- Na3CrF6 (P21/c): r2SCAN+U E_above_hull 0.0 meV atom⁻¹, crystal density 3.21 g/cc
- rhombohedral calcium cyanamide (R-3m, #166), p-type carriers: r2SCAN+SOC thermopower S with 1e+18 carriers/cm³ at 900 K 733 uV/K, thermopower S with 1e+19 carriers/cm³ at 900 K 535 uV/K, thermopower S with 1e+20 carriers/cm³ at 900 K 339 uV/K, thermopower S with 1e+21 carriers/cm³ at 900 K 161 uV/K
- monoclinic Sr2Zr3O8 (C2/m, #12), electron carriers: HSE06+SOC thermopower S with 1e+18 carriers/cm³ at room temperature -540 uV/K, thermopower S with 1e+19 carriers/cm³ at room temperature -344 uV/K, thermopower S with 1e+20 carriers/cm³ at room temperature -161 uV/K, thermopower S with 1e+21 carriers/cm³ at room temperature -51 uV/K
- Hf2FePdSb2 (I-42d), electrons: r2SCAN+SOC (remark: The undoped crystal's own electrons and holes change the coefficient by 10 μV/K or more up to 10¹⁹ per cm³ at 900 K, and the second set's often at heavier doping and lower temperature too. Those values hang on the gap, and on giving electrons and holes the same relaxation time. HSE06 gives these bands a gap of 1.20 eV) peak τ-scaled power factor σS²/τ at room temperature under the constraint abs(S) ≥ 100 μV K⁻¹ 7.7 ×10¹⁰ W/(m K² s)